Simulation summary

Task: estimate the r2SCAN+rVV10 shifted to the HSE06 gap result for NaMg2(SO3)2(OH)·H2O [P-1].
Answer: index of refraction at 589 nm along a principal axis tilted 47° from b 1.57, index of refraction at 589 nm along a principal axis tilted 44° from b 1.65 and refractive index at 589 nm in a direction 19° from the a axis 1.66

Q: What does r2SCAN+rVV10 shifted to the HSE06 gap give for silicon monotelluride (SiTe) [C2]?
A: The refractive index at 589 nm for light polarized along b is 1.63, the principal index of refraction at λ = 589 nm with vibration direction 37° from c is 3.34 and the refractive index at 589 nm in a direction 17° from the a axis is 3.44.